Simulation summary

Q: What does DFT-r2SCAN give for near-interface V_N, Si3N4 on the polar faces of Al0.25Ga0.75N (5.8 Å into the Al0.25Ga0.75N from interface 2, the N face, (000-1), of Al0.25Ga0.75N against Si3N4, total charge +2, reaction: H in the N vacancy → the vacancy + H on a nearby anion) (remark: one path at one site in one model; not checked against measurements)?
A: The Ea,fwd is 2.16 eV.

Q: What does harmonic transition-state theory on optB88-vdW//rev-vdW-DF2 give for the reaction RhCp(CO)2* → Rh(cyclo[CCHCHCHCH])(CO)2* + H* on Rh(211) precovered with 7.9 NH per nm² (periodic surface cell of 1.78 square nanometres) (remark: the same calculation in rev-vdW-DF2 missed its lab check on clean surfaces' barriers; the barrier may be too low, as DFT didn't follow the whole path; DFT didn't follow the whole path; the saddle is mainly another motion than the bond's breaking; may be too fast, as any rise to the separated fragments isn't counted)?
A: The log10 γ (reaction probability per gas-phase collision with the surface, no blocking by the layer, 300 °C) is 0.0.

Task: estimate the DFT-r2SCAN result for a substitutional titanium impurity at the indium site in cubic ordered In0.25Al0.75P in P-43m (chemically ordered alloy) (remark: the spin is unsure).
Answer: no. of unpaired electrons for defect charge +1 0.0, no. of unpaired electrons for defect charge 0 1, no. of unpaired electrons for defect charge -1 2, μ_Ti in the PAW sphere at defect charge state q = 0 0.85 Bohr magnetons and μ_Ti in the PAW sphere at defect charge state q = -1 1.46 Bohr magnetons

Q: What does HSE06 on r²SCAN geometries give for an O atom (bonded to 1 In and 3 Ga; 2.42 Å from the defect) at an O vacancy (charge +2; the missing O was bonded to 3 In and 1 Ga; nearest metals In at 2.3 Å, In at 2.3 Å, Ga at 2.5 Å, In at 2.9 Å and Ga at 3.6 Å) in amorphous indium gallium oxide with an atomic In:Ga ratio of 1:2 (remark: such values missed their lab check; a learned potential made the glass; includes a lasting rearrangement of the glass)?
A: The ¹⁷O C_Q is 2.42 MHz.

Task: estimate the DFT-r2SCAN result for a Ga atom (with a share of the trapped electrons; neighbours O at 1.85, 1.93 and 1.98 Å; nearest metal Ga at 2.55 Å; 1.46 Å from the defect) at an O vacancy (charge 0; the missing O was bonded to 2 Ga and 1 Zn; nearest metals Ga at 1.3 Å, Ga at 1.5 Å, Zn at 3.1 Å, Ga at 3.9 Å and In at 3.9 Å) in underdense amorphous InGaZnO4 of density 5.24 g/cm³ (remark: a learned potential made the glass).
Answer: additional s electron count in the atom's sphere compared with its defect-free value 0.10

Q: What does RPBE ΔSCF on r²SCAN+rVV10 geometries give for a C atom (bonded to 3 H and C; C-C 1.51 Å; one of 6 alike) of intact adsorbed Ti(OiPr)4 on bare Cu(111) (coverage 0.67 per nm²) (remark: not checked against measurements; the hole is probably overscreened in this small cell)?
A: The core-level C 1s binding-energy shift (relative to C bonded to 3 H and C in gaseous Ti(OiPr)4, after adding the adsorbate-free surface's work function) is -0.18 eV.

Task: estimate the rev-vdW-DF2 result for monolayer SnS2 on a polar monolayer of CuInP2Se6 (√3×√3 on 1×1 cells, rotated by 30°, the polar layer strained to fit, the polar layer's dipole away from SnS2, which lies on its side without the Cu) (remark: not checked against measurements; sensitive to the choice of valence shells).
Answer: interlayer binding energy Eb 18.06 meV/Å^2 and interlayer gap Δz between the interfacial atomic planes 3.030 angstrom

Task: estimate the DD-r²SCAN result for an indium–antimony defect pair (In_{Ge}–Sb_{Ge}) in germanium (Ge) (lowest-energy structure taken separately for each charge).
Answer: algebraically smallest eigenvalue of Pij, the elastic dipole tensor, in the 0 charge state (positive if the crystal expands) 9.5 eV, median of the three elastic dipole tensor eigenvalues for the defect with charge 0 (positive when the crystal tends to expand) 10.7 eV and highest principal component of the elastic dipole tensor, P_max (charge state 0, positive for expansion of the host) 10.7 eV

Task: estimate the PBEsol on HSE06 geometries result for a substitutional tin impurity at the yttrium site in bixbyite yttrium sesquioxide (charge 0, spin 1/2, on the Y site with 6 O at a mean 2.28 Å, about S6 symmetry, nucleus: Y with 6 O at 2.25 to 2.33 Å, 4.0 Å from the atom with the most spin, mean of 6 alike) (remark: this charge is never the stable one).
Answer: Voronoi atomic spin population ρ 0.005 electrons

Q: What does PBEsol with a finer k-mesh on r²SCAN+rVV10 geometries give for a shorted capacitor of polar (Pca21) ZrO2 (001) between Ti-ended TiN(111) electrodes (8 cation planes thick, rock-salt TiN strained to fit the film, abrupt single-domain model, polarization counted from cubic fluorite, with 1/2 O removed for each outermost cation at its top interface) (remark: not checked against measurements)?
A: The Eup − E_down per unit area is 0.02 J m⁻².

Task: estimate the PBEsol ΔSCF on HSE06 geometries result for an O atom (bonded to 2 Al at 1.80 to 1.88 Å, 1 Ga at 1.86 Å and 1 Zn at 1.99 Å; 4.6 Å from the defect's centre; 0.1 Å into the amorphous Al2O3 from the interface) at an O vacancy (charge +2; 0.2 Å into the amorphous InGa3Zn2O8 from the interface) in a stack of amorphous Al2O3 on amorphous InGa3Zn2O8 (remark: atoms' shifts narrowly missed their lab check; one small model of the interface; includes a wider rearrangement of the stack).
Answer: O 1s binding energy shift with respect to the same atom without the defect 1.08 eV, initial-state part of the defect-induced O 1s BE shift (same atom, with vs. without the defect) 1.26 eV and final-state (screening) contribution to the O 1s binding energy shift relative to the same atom in the defect-free structure -0.18 eV

Task: estimate the B2GP-PLYP-D3(BJ)//ωB97X-D3(BJ) result for gaseous V(SiH3)3 (name: tris(silyl)vanadium) (remark: not checked against measurements; spin-contaminated).
Answer: EA_ad (rearranged anion structure) 2.57 eV

Task: estimate the harmonic transition-state theory on rev-vdW-DF2 result for the reaction AlH(hfac)* → AlH* + hfac* on Al/Cu-terminated θ-CuAl2(101) (hfac: hexafluoroacetylacetonate) (remark: this method missed its lab check on barriers; the saddle has no imaginary mode on a rigid slab).
Answer: log10(k1/s⁻¹), forward step, T = 200 °C -1.3, log10(k1/s⁻¹), forward step, T = 300 °C 1.3 and log10(k1/s⁻¹), forward step, T = 400 °C 3.2

Task: estimate the rev-vdW-DF2//r²SCAN+rVV10 result for a neutral Pb atom on Si's site in clean 2×1 Si(001) with all top-layer sites occupied by phosphorus (2.36 nm² simulation cell) (remark: r2SCAN+rVV10 missed its lab check; includes a rearrangement of the surface).
Answer: E_seg(9→3), site below a dimer row, negative = favourable 0.41 eV

Q: What does LAK ΔSCF on r²SCAN geometries give for an In atom (with a share of the trapped electrons; neighbours O at 2.13, 2.13, 2.28 and 2.31 Å; nearest metal In at 2.91 Å; 1.91 Å from the defect) at an O vacancy with one H 3.4 Å away (charge -1; as H on metal; the missing O was bonded to 2 In, 1 Ga and 1 Zn; the metals nearest to the vacant site are In at 1.9 Å, In at 1.9 Å, In at 2.5 Å, Zn at 2.5 Å and Ga at 3.3 Å) in amorphous oxide with a metal composition of In:Ga:Zn = 3:1:1 (remark: not checked against measurements; a learned potential made the glass; metals trap two of the electrons, and in HSE06 such forms are almost never as stable as charge +1; without the cell's charged background, about 0.2 eV higher per unit of positive charge)?
A: The ΔEB(In 3d) with respect to the pristine-film In average is -0.25 eV.

Task: estimate the dielectric-dependent r²SCAN hybrid on r²SCAN geometries result for Bi_As at the As core of the 30° Shockley partial dislocation in cubic gallium monoarsenide (GaAs) in F-43m (Burgers vector 1/6⟨112⟩, line along ⟨110⟩, glide plane (111), core structure: glide set, with its core atoms paired along the line, one defect per 16.0 Å of line) (remark: the same calculation in r2SCAN missed its lab check in Si).
Answer: Eb to the dislocation (q = 0, Eb > 0 attractive) 0.38 eV

Task: estimate the B3LYP-D4/C-PCM with 12 explicit outer waters result for aqueous-phase [Ta(C7H4O3)(OH)3(H2O)] (octahedral, singlet, ligand bound by 1 carboxyl O and 1 phenolic O; ligand, in any protonation state: salicylate).
Answer: mean Ta–O bond length to the ligand's phenol group 2.033 angstrom, ⟨r(Ta–O_carboxyl)⟩ 2.039 angstrom, average tantalum–hydroxide bond distance 1.917 angstrom, mean Ta–O(aqua) distance 2.241 angstrom, number of H-bonds donated to outer-shell waters 5 and total number of HBs accepted from the outer solvating waters 4

Task: estimate the rev-vdW-DF2 result for atomic F on the W(100) surface (1.2 F atoms/nm², most stable site).
Answer: maximum host-atom displacement Δr_max 0.11 angstrom and elastic energy of the host crystal 0.13 eV

Task: estimate the ωB97M-V//ωB97X-D3(BJ) result for the gas-phase oxidative addition RhCp + H2S → RhHCp(SH).
Answer: tunneling factor κ from the Eckart model at 100 °C for the triplet pathway's highest transition state 1, tunneling factor κ from the Eckart model at 200 °C for the triplet pathway's highest transition state 1, tunneling factor κ from the Eckart model at 300 °C for the triplet pathway's highest transition state 1 and tunneling factor κ from the Eckart model at 400 °C for the triplet pathway's highest transition state 1

Task: estimate the RPBE result for a threefold-coordinated Si atom with one dangling bond and three O neighbours, near the interface between SiO2 and Si(110) (4.3 Å into the amorphous SiO2 from interface 2, total charge 0, reaction: Si• + HF → Si-F + H) (remark: one path at one site in one model; may include a change elsewhere in the stack; not checked against measurements).
Answer: E(separated products) − E(separated reactants) -0.58 eV

Task: estimate the rev-vdW-DF2//r²SCAN+rVV10 result for the reaction H(surface) + 1/2 I2(g) → I(surface) + 1/2 H2(g) on I-for-H exchanged 4H-SiC(000-1) (6.1 per nm²) starting from one H on every top C (in-plane supercell area: 0.98 nm2) (remark: r2SCAN+rVV10 missed its lab check on metals; on the hexagonally stacked one of this polytype's two terraces).
Answer: average reaction energy from zero to this coverage 0.66 eV

Task: estimate the DFT-HSE06 result for V_As close to the interface of Al2O3 and As-terminated In0.5Ga0.5As(001) (interface 1 (Al2O3 on the upper As-terminated (001) face of In0.5Ga0.5As), 6.8 Å into In0.5Ga0.5As, bonded to 2 Ga + 2 In) (remark: one site in one model; this method missed its lab check).
Answer: defect effective U parameter centered on charge state +2 -0.61 eV, defect effective U parameter centered on charge state +1 1.31 eV and defect effective U parameter centered on charge state 0 -0.09 eV

Task: estimate the HSE06 on r²SCAN geometries result for an O atom (bonded to 3 In; 3.12 Å from the defect) at an O vacancy (charge +2; the missing O was bonded to 2 In and 1 Ga; nearest metals Ga at 2.6 Å, In at 2.6 Å, In at 2.8 Å, In at 3.2 Å and In at 3.4 Å) in amorphous indium gallium oxide with an atomic In:Ga ratio of 2:1 (remark: such values missed their lab check; a learned potential made the glass; includes a lasting rearrangement of the glass).
Answer: ¹⁷O C_Q 6.12 MHz

Q: What does r²SCAN+rVV10//rev-vdW-DF2 give for MoH2(cyclo[CCHCHCHCH])Cp adsorbed on Mo/Si-terminated tetragonal MoSi2(110) (remark: the same calculation in rev-vdW-DF2 missed its lab check; an adsorbate's ring lies on the surface, and has nearly left its metal)?
A: The formation energy E_f with respect to solid molybdenum and gaseous CH4 and H2 is 9.78 eV.

Task: estimate the r²SCAN+rVV10 on rescaled r²SCAN geometries result for I bound to the Si vacancy in cubic trinickel silicide (Ni3Si) in Pm-3m (Si vacancy creation plus I insertion beside 12 Ni, chemical potentials set by I2 gas and pure silicon) (remark: not checked against measurements).
Answer: energy of solution ΔE_sol (ZPE not included) 4.45 eV and energy of solution corrected for zero-point vibrations using r2SCAN frequencies 4.47 eV

Q: What does LC-ωPBE-D3(BJ)/SMD//B3LYP-D4 give for the aqueous cleavage of the Ga-O bond of GaF2(H2O)-OGa(OH)2(H2O) (a cluster model of Ga2O3) by H3PO4 (3 further explicit waters, etchant at 1 mol/L, a path on which the metal first binds the new group) (remark: this method missed its lab check; the metal has fewer neighbors than in many solids, so may react far more easily than its film; the metal may hold too few waters; ωB97M-V's barriers on metals are below measured ones; forms with a further bridge, which can be much lower, were left out)?
A: The maximum Gibbs energy rise from the reactants or any minimum to a later transition state at 25 °C is 32.5 kJ mol⁻¹ and the log10(k_Eyring/s⁻¹) per bond at 25 °C with 1 mol/L etchant is 7.1.

Q: What does HISS give for a substitutional germanium impurity at the zinc site in zincblende zinc monosulfide (net magnetization 1 μB (q = +1), 0 μB (q = 0)) (remark: such values missed their lab check)?
A: The Franck–Condon energy EFC in final charge state +1, from the ground-state geometry of initial charge state 0 is 0.67 eV, the Huang–Rhys factor for lattice relaxation after the charge-state change 0 → +1, evaluated in charge state +1 is 20, the effective vibrational energy ħΩ of the charge +1 state along the +1/0 configuration coordinate is 32 meV, the Franck–Condon energy EFC in final charge state 0, from the ground-state geometry of initial charge state +1 is 0.75 eV, the Huang–Rhys factor for lattice relaxation after the charge-state change +1 → 0, evaluated in charge state 0 is 23 and the effective vibrational energy ħΩ of the charge 0 state along the +1/0 configuration coordinate is 31 meV.

Task: estimate the PBEsol on HSE06 geometries result for a chlorine–fluorine defect pair (Cl_{O}–F_{O}) in α-aluminum(III) oxide (charge +1, spin 1/2, about C1 symmetry, nucleus: Al with 5 O at 1.80 to 2.20 Å, with the most spin) (remark: this charge is never the stable one).
Answer: ²⁷Al nuclear quadrupole coupling constant (NQCC) -4.48 MHz and Voronoi atomic spin population ρ 0.213 electrons

Q: What does DFT-HSE06 give for interstitial H near the interfaces of the ZrO2/SiO2/Si(001) structure (4.9 Å into a-ZrO2 from interface 2 (first SiO2-ZrO2 interface), bonded to 1 O for q = +1, to 3 Zr for q = -1) (remark: one site in one model; shallow levels aren't counted)?
A: The equilibrium charge state at EF = E_VBM of Si is 1 e and the stable charge q with the Fermi energy at the bottom of the Si conduction band is -1 e.

Q: What does rev-vdW-DF2 give for the band of the O-H stretch of hydrogen-bonded OH bonded to two Hf (one mode per cell) at the reacting site after the step O-H* + ZrCl4 → O-ZrCl3* + HCl on hydroxylated monoclinic HfO2(-111), with 2.3 terminal OH and 2.3 bridging OH per nm² (1.3 nm² cell) (remark: such values missed their lab check in r2SCAN+rVV10; the product may have lower forms)?
A: The harmonic vibrational wavenumber ν̃ is 2903 cm^-1.

Task: estimate the HSE06 ΔSCF on r²SCAN+rVV10 geometries result for a surface Zr atom (bonded to 6 O and H; 1.4 Å below the adsorbate-free surface's top heavy atom) beside intact adsorbed SiHMe3 on bare monoclinic-phase ZrO2 (-111) substrate (surface coverage 0.75 nm⁻²) (remark: its lab check passed, but had no case like this; its calibration, in a metal, may not carry over; at best metastable, as a reacted form is lower; less sure for a transition metal in a compound).
Answer: Zr 3d5/2 BE (vs. E_vac of the adsorbate-free surface, one-point calibration to experiment) 186.77 eV

Q: What does DFT-r2SCAN give for a carbon–carbon defect pair (C_{S}–C_{S}) in tungstenite (tungsten(IV) sulfide) in P6_3/mmc (2H polytype, at the measured lattice, charge -1, D3h symmetry, local vibrational mode: the 3rd highest of 5, shared by the defect's C and C)?
A: The Δω_harm (¹²C→¹³C at both defect C atoms) is -25.9 cm^-1.